{"formula": "RhS2", "sg": "Pa-3", "xc": "DFT-r2SCAN", "remark": "the magnetic order is undecided", "maximum local magnetic moment [μB]": 0.35, "net magnetization [T]": 0.00, "Fermi-level spin polarization magnitude [%]": 0.0, "energy gain of the FM state over the most stable alternative spin configuration [meV per magnetic atom]": -1}
{"formula": "CrAsTe", "sg": "Pmn2₁, orthorhombic", "xc": "r2SCAN+rVV10", "maximum local magnetic moment [μB]": 2.91, "net magnetization [T]": 0.53, "Fermi-level spin polarization magnitude [%]": 99, "energy gain of the FM state over the most stable alternative spin configuration [meV per magnetic atom]": 33.6}